Computed values

## CuScSnS4 (Imma), at 600 K
DFT (r2SCAN) results
κph: 2.3 W m⁻¹ K⁻¹
lattice thermal conductivity κ_pure of isotopically pure material: 2.3 W m⁻¹ K⁻¹
κL at 100 nm grain size: 1.5 W m⁻¹ K⁻¹
lattice thermal diffusivity αL: 1.1 mm²/s
constant-volume volumetric heat capacity ρc_v: 1.98 MJ/(m³ K)
Cv-weighted anharmonic phonon linewidth as % of frequency: 6.5

## SrAl₂S₄ (strontium thioaluminate) (Cccm, No. 66), electron carriers
HSE06+SOC results
Seebeck coefficient (1e+18 cm⁻³ doping, 300 K): -517 μV/K
Seebeck coefficient (1e+19 cm⁻³ doping, 300 K): -321 μV/K
Seebeck coefficient (1e+20 cm⁻³ doping, 300 K): -149 μV/K
Seebeck coefficient (1e+21 cm⁻³ doping, 300 K): -42 μV/K

## YMoN3 (C2/c)
DFT (r2SCAN) results
percent change in lattice parameter a per 1% change in volume: 0.37
percent change in lattice parameter b per 1% change in volume: 0.50
Δc/c0 in percent at a ΔV/V0 of 1%: 0.39

## InAl₂N₃ (Cmc2₁, No. 36), electron carriers
PBEsol on HSE06 bands results
total density-of-states effective mass at room temperature: 0.28 m_e
band-edge effective density of states at room temperature: 0.38 ×10¹⁹ per cm³
modelled thermopower at room temperature for a carrier density of 1 × 10¹⁸ cm⁻³: -290 μV/K
modeled maximum power factor at room temperature: 9.2 μW/(cm K²)
high-frequency dielectric constant: 4.80
static relative permittivity: 9.5